{"compound": "MgHgZn₄O₆", "space_group": "Cm, No. 8", "method": "DFT-PBEsol", "enthalpy of mixing ΔH_mix from the Cm end members MgZn₂O₃ and HgZn₂O₃ [meV per atom]": 3.855}